First-principles data

When Th diffusion along the coincidence interface of Ir(111) with bcc Ta(110) (matched at 6:5 surface cells, rotated by 19.5°, Ta strained by 0.8% and -1.3%) is calculated with RPBE (remark: the same calculation in r2SCAN missed its lab check; an idealized interface; may depend on the cell's width), the migration barrier of the pair of substitutional Th and a vacancy on Ir sites (along [-101]) is 2.13 eV and the migration barrier of the pair of substitutional Th and a vacancy on Ir sites (along [1-21]) is 2.13 eV.
When bulk diffusion of Th in Ir is calculated with r2SCAN+rVV10 (remark: the same calculation in r2SCAN missed its lab check), the migration barrier of the pair of substitutional Th and a vacancy on Ir sites is 2.64 eV.
When Th diffusion along the coincidence interface of Ir(111) with TiN(001) (matched at 16:11 surface cells, rotated by 4.3°, TiN strained by 3.6% and 0.3%) is calculated with r2SCAN (remark: this method missed its lab check; an idealized interface), the migration barrier of the pair of substitutional Th and a vacancy on Ir sites (along [-101]) is 3.13 eV and the migration barrier of the pair of substitutional Th and a vacancy on Ir sites (along [1-21]) is 3.13 eV.